Simulation summary

Task: estimate the r²SCAN+rVV10 with HSE06 band edges result for the scheelite CaWO4(001)/tetragonal ZnP2(001) interface.
Answer: valence band step from the substrate to the film -3.85 eV and conduction band step from the substrate to the film -0.399 eV

Task: estimate the r²SCAN+rVV10 with HSE06 band edges result for Pnma CaTiO3(010) on Pm-3m SrTiO3(100).
Answer: valence band step from the substrate to the film -0.400 eV and conduction band step from the substrate to the film 0.191 eV